Simulation summary

When SiI3 adsorbed on Si-terminated C49-TiSi2(021) (axes a < c < b) is calculated with rev-vdW-DF2 (remark: the surface itself rearranges; an adsorbate has partly split; some starts fell apart, so it may be short-lived), the adsorbate net charge from Bader charge analysis is -0.76 e, the ΔΦ upon adsorption (1 adsorbate per 1.36 nm²) is -0.30 eV and the harmonic ν_max of the adsorbate is 358 cm-1.

We ran r²SCAN+rVV10 on aniline adsorbed on bare WC(0001), ending in W (non-dissociative adsorption, θ = 1.14 nm⁻²) and found that its Q_Bader(adsorbate), net is -1.00 e and its adsorbate-induced work-function shift, Δφ is -1.62 eV.

We ran r²SCAN+rVV10 on SiH3(NMe2) adsorbed on fluorinated anatase TiO2(001), with 4.7 terminal F per nm² (non-dissociative adsorption, θ = 0.78 nm⁻²) (remark: the real surface's reconstruction is left out) and found that its Q_Bader(adsorbate), net is 0.39 e and its adsorbate-induced shift of the vacuum level is -0.71 eV.

When CHCHNH(ads) on CoSi2(110) with Co/Si termination is calculated with rev-vdW-DF2, the adsorbate net charge from Bader charge analysis is -1.33 e, the ΔΦ upon adsorption (1 adsorbate per 1.21 nm²) is -0.64 eV and the harmonic ν_max of the adsorbate is 3353 cm-1.